r2SCAN gives the Ga_Si–Cu_i complex in quartz (SiO2) (space group P3221) (energetically preferred configuration in each charge state) (remark: not checked against measurements) a relaxation volume in charge state 0 of 20.0 Å3, a formation energy sensitivity to equibiaxial tensile strain in the (001) plane for the defect with charge 0, ∂E_form/∂ε of -103 meV/%, a rate of change of the formation energy with uniaxial-stress tensile strain along [100], q = 0, lowest value over orientations of -60 meV/% and a rate of change of the formation energy with uniaxial-stress tensile strain along [100], q = 0, highest value over orientations of -21 meV/%.
r2SCAN+rVV10 on r2SCAN geometries predicts that the recoil ejection of Ru from the surface of Ru(0001), with a full layer of H in fcc hollows (outward normal recoil of Ru (9 Ru-Ru, 3 Ru-H surface bonds, depth 1.04 Å below the top atom), cell area 1.01 nm², 0 K) (remark: the same calculation in r2SCAN missed its lab check on differences between elements' cohesive energies) has an unrelaxed removal energy of neutral Ru (all atoms fixed) of 8.65 eV.
LDA predicts that HfO2 (orthorhombic, Pca21, polar) with 3.12% of the anions replaced by N and 3.12% by F (stress-free conditions, Hf32O60N2F2 computational cell, concerted polarization reversal of the whole cell via the tetragonal state) (remark: the same calculation in r2SCAN+rVV10 missed its lab check; the tetragonal structure is distorted; real films switch at far lower fields) has a homogeneous-switching coercive field from the path's steepest slope, forward of 20.9 MV/cm and an intrinsic Ec from the steepest slope of the path (backward) of 20.9 MV/cm.
DD-PBE0 predicts that interstitial H in amorphous Sn-Zn-O with an Sn/Zn atomic ratio of 1/1 (sample #6 (155 atoms), Fermi level at the CBM, relative to ½H2) (remark: a learned potential made the glass; the activation energy is too high, to judge by measurements on In-Ga-Zn oxides) has a sum of the lowest formation energy and the long-range migration barrier, charge +1 of 0.36 eV.
HSE06 predicts that the F_O–Ge_Al complex in α-Al2O3 (space group R-3c) (energetically preferred configuration in each charge state) (remark: the pair may not be bound; not checked against measurements) has a min eig(Pij), elastic dipole tensor, q = +2, EF − E_VBM = 0 (positive for expansion) of -0.8 eV, an intermediate principal value of the elastic dipole tensor (positive = expansive) for charge state +2, Fermi level at the VBM of 4.1 eV and a highest principal component of the elastic dipole tensor, P_max (charge state +2, Fermi level at the valence band maximum, positive for expansion of the host) of 17.5 eV.
LAK on r2SCAN geometries gives an In atom (with a share of the trapped electrons; neighbours O at 2.18, 2.22 and 2.24 Å; H at 2.45 Å; nearest metal Zn at 2.98 Å; 1.72 Å from the defect) at an O vacancy holding one H (charge -1; as H on metal; the missing O was bonded to 2 In and 1 Zn; nearest metals In at 1.7 Å, Zn at 1.8 Å, In at 2.6 Å, Zn at 2.8 Å and In at 3.0 Å) in indium zinc oxide (amorphous, 1 In per 5 Zn) (remark: such values missed their lab check, which had only other elements; a learned potential made the glass; it may ionize in a larger cell; metals trap two of the electrons, and in HSE06 such forms are almost never as stable as charge +1) an indium-115 quadrupolar coupling C_Q of -285 MHz and a quadrupolar asymmetry parameter ηQ of 0.42.
harmonic transition-state theory on rev-vdW-DF2 gives the decomposition of surface-bound CH3CH(CH3)OH to surface-bound CH3CH(CH3)O and H on Rh(111) with 6.0 coadsorbed Cl atoms per nm² (cell cross-section 1.01 nm^2) (remark: this method missed its lab check on clean surfaces' barriers; may be too fast, as any rise to the separated fragments isn't counted) a log10 of the forward rate coefficient in s⁻¹ at 200 °C of 2.6, a log10 of the forward rate coefficient in s⁻¹ at 300 °C of 4.3 and a log10 of the forward rate coefficient in s⁻¹ at 400 °C of 5.6.
PBEsol ΔSCF on HSE06 geometries predicts that an O atom (bonded to 2 Si at 1.67 Å with an angle of 158°; 1.3 Å from the defect's centre; 0.4 Å into the Si0.75Ge0.25 from the Si0.75Ge0.25/SiO2 interface at the channel's upper face) at a Si vacancy (charge -1; spin moment 1 μB; 1.7 Å into the Si0.75Ge0.25 from the Si0.75Ge0.25/SiO2 interface at the channel's upper face) in a stack of HfO2 with an interfacial layer of SiO2 on Si0.75Ge0.25(001) strained to match silicon (remark: atoms' shifts narrowly missed their lab check; one small model of the interface; the alloy is an ordered stand-in; the mean of any spin-split line; atoms move off their sites; includes this model's interface dipole) has an O 1s core-level shift relative to the mean binding energy inside the defect-free amorphous SiO2 on the channel's upper face of -1.37 eV.
r2SCAN+rVV10 gives the etch step O3(g) → O (on 1 Ti) + O2 (on 2 Ti) (O3 breaking its O-O bond) on pristine TiN(100) surface (1.16 nm^2 surface supercell) a Bader charge of the reacting Ti atom in the activated complex of 2.01 e.
HISS gives a silicon dangling bond with three silicon neighbors after hydrogen addition, close to the interface of HfSiO4 with Si(001) (d = 0.7 Å into Si, interface 1: upper Si(001)/HfSiO4) (remark: one site in one model; shallow levels aren't counted; a lower structure may be missing) a q for all EF within the Si band gap of 0.00 e.
r2SCAN predicts that the V_C–P complex in Ti2AlC (space group P63/mmc) (P at a site neighboring 6 Ti) (remark: not checked against measurements) has a vacancy trapping energy of interstitial phosphorus neglecting zero-point energy (positive when trapping is favorable) of 1.75 eV and a binding energy Eb between the vacancy and the P interstitial (zero-point vibrations included, positive if binding is favourable) of 1.72 eV.
r2SCAN+rVV10 gives Gd_Sb in stibnite Sb2S3 (4c site, 5-fold coordinated by sulfur, average site–S distance 2.70 Å) (remark: this charge state isn't settled) a nearest-neighbour distance dNN of Gd (neighbour: S), charge +2 of 2.73 angstrom, a displacement of Gd from the lattice site in charge state +2 of 0.91 angstrom, a nearest-neighbour distance dNN of Gd (neighbour: S), charge 0 of 2.80 angstrom, a displacement of Gd from the lattice site in charge state 0 of 0.50 angstrom, a nearest-neighbour distance dNN of Gd (neighbour: S), charge -2 of 2.67 angstrom and a displacement of Gd from the lattice site in charge state -2 of 0.33 angstrom.